When orthorhombic TiGe3 (Cmcm, No. 63) is calculated with SOGGA, the density of states within about 0.2 eV of the Fermi level is 0.395 states/eV per atom.

We ran PBEsol on Sr2Pt4AgBi3 (P-4m2) and found that its density of states within about 0.2 eV of the Fermi level is 0.459 states/eV per atom.

We ran HSE06 on HfWV2Si4 (Pmm2) and found that its density of states within about 0.2 eV of the Fermi level is 0.411 states/eV per atom.

When tetragonal Ti2Cr (I4/mmm, No. 139) ((001) plane strained biaxially by +1.5%) is calculated with PBEsol, the density of states within about 0.2 eV of the Fermi level is 1.775 states/eV per atom, the mean Fermi velocity is 2.393 10⁵ m/s, the energy relative to the unstrained cell is 5.065 meV/atom and the mean in-plane stress, positive in tension is 3.449 GPa.

We ran LDA+SOC on rhombohedral Ni2SSe2 (R-3m, No. 166) (at 6 gigapascals) and found that its density of states within about 0.2 eV of the Fermi level is 0.584 states/eV per atom.

We ran PBEsol on AgFeRh4Al2 (P4/mmm) and found that its density of states within about 0.2 eV of the Fermi level is 0.497 states/eV per atom, its spin polarisation near the Fermi level is -1.54 %, its shear modulus (Hill average) is 77.88 GPa, its Young's modulus (Hill average) is 207.7 GPa, its elastic constant C11 is 329.4 GPa and its elastic constant C12 is 115.7 GPa.

When cubic Hf3Rh (Pm-3n, No. 223) is calculated with LDA, the density of states within about 0.2 eV of the Fermi level is 1.133 states/eV per atom.

When Re5In (Cmmm) is calculated with PBEsol, the density of states within about 0.2 eV of the Fermi level is 0.992 states/eV per atom, the shear modulus (Hill average) is 85.93 GPa, the Young's modulus (Hill average) is 235.2 GPa, the Poisson's ratio (Hill average) is 0.368, the longitudinal speed of sound in a polycrystal is 4.671 km/s and the transverse speed of sound in a polycrystal is 2.132 km/s.

We ran PBEsol on rhombohedral MnFe3Si4 (R3, No. 146) (+1.6% (0001) biaxial strain, out-of-plane dimension fixed) and found that its density of states within about 0.2 eV of the Fermi level is 0.811 states/eV per atom, its spin polarisation near the Fermi level is -22.17 % and its mean in-plane stress, positive in tension is 8.456 GPa.

When Mo2ReS4Se2 (Cm) (at 2 GPa) is calculated with LDA, the density of states within about 0.2 eV of the Fermi level is 0.551 states/eV per atom.

We ran optB86b-vdW on rhombohedral Bi3Se4 (R-3m, No. 166) and found that its density of states within about 0.2 eV of the Fermi level is 0.389 states/eV per atom.

When orthorhombic HfMo5 (Cmmm, No. 65) is calculated with PBEsol, the density of states within about 0.2 eV of the Fermi level is 0.464 states/eV per atom, the shear modulus (Hill average) is 105.5 GPa, the Young's modulus (Hill average) is 276.4 GPa, the Poisson's ratio (Hill average) is 0.310, the longitudinal speed of sound in a polycrystal is 5.798 km/s and the transverse speed of sound in a polycrystal is 3.043 km/s.